DFT results

- NiAs-type barium monoxide in P63/mmc, fixed RaO cell: DFT-PBEsol average electron effective mass 0.59 m0 [measured: unstrained BaO (phase not stated): electron mass 0.86 m_e (500 to 700 K, polaron, Hall mobility)]
- Zn4CdMgSe6 in Cm: DFT-PBEsol directional harmonic mean hole mass ⟨1/mh*⟩⁻¹ 0.293 m0
- MoNb2HfS8 in Imm2: GFN1-xTB (tight binding) electronic DOS in a window of about ±0.4 eV centered on the Fermi energy 0.712 states/eV per atom
- copper barium tin sulfide in I222, under 4 GPa pressure: DFT-HSE06 V/N 22 Å^3/atom
- V2WFe in Fm-3m: BLYP wavenumber of the lowest-lying optical phonon at the Brillouin zone centre (negative if imaginary) 187.5 cm-1
- ordered NbGa0.5Al1.5 in R-3m: DFT-HSE06 compression modulus 152 GPa
- AlZnV4C2 in P-6m2, uniaxial [1-100] strain of +2%: OFR2 electronic DOS in a window of about ±0.2 eV centered on the Fermi energy 0.594 states/eV per atom
- ordered WS1.5Se0.5 in R3m, (0001)-plane biaxial strain: -3.6%, cell clamped out of plane: rVV10 strain energy per atom 44.46 meV atom⁻¹, average in-plane stress (tensile positive) -11.12 GPa
- Ga5FeU in P4/mmm, uniaxial [110] strain of +2%: DFT-PBEsol (remark: doubtful) electronic DOS in a window of about ±0.2 eV centered on the Fermi energy 0.877 states/eV per atom, largest local spin magnetic moment μ_spin 1.249 Bohr magnetons, strain energy per atom 3.115 meV atom⁻¹
- ordered Li2BiAlSe1.5S2.5 in P1: DFT-PBEsol average electron effective mass 0.54 m0
- zinc(II) oxide in Pm-3m: DFT-HSE06 (remark: doubtful) computed electronic band gap 0.9 eV [measured: ZnO (phase not stated): band gap 3.2 eV (probably optical gap)]
- SnTi2ZrS8 in C2/m, strained +4.5% in shear between [010] and [001]: GFN1-xTB (tight binding) electronic DOS in a window of about ±0.4 eV centered on the Fermi energy 0.507 states/eV per atom, strain energy per atom 1.847 meV atom⁻¹, shearing stress 0.641 GPa
- MnGe4 in Fmmm: DFT-PBEsol V/N 17 Å^3/atom
- 2H delafossite copper(I) chromite, up-down-up-down spin configuration: AM05 net magnetization 0.0 Bohr magnetons per atom
- CaWO4 in I41/a, +3% uniaxial strain along [001], other dimensions held: MACE-MPA-0 (machine-learned potential) strain energy per atom 3.993 meV atom⁻¹, applied uniaxial stress (σ > 0 for tension) 3.121 GPa
- Ag3LaSb2 in P-3m1, strained +2.25% in shear between [1-100] and [11-20]: SevenNet-l3i5 (machine-learned potential) strain energy per atom 0.473 meV atom⁻¹, shearing stress 0.279 GPa